Simulation summary

1. CFN [I4mm], at 2 GPa: DD-PBE0 calculated minimum direct energy gap 11.00 eV, median of the energy distribution of optical transitions 14.02 eV
2. CdCN2 [R-3m], -2.4% biaxial strain in the (0001) plane: ωB97X calculated minimum direct energy gap 8.539 eV
3. Bi₃SbSe₃ [#11]: ωB97X calculated minimum direct energy gap 4.265 eV
4. C₁₆H₈O₃ [#19]: HSE06+D3(BJ) calculated minimum direct energy gap 3.768 eV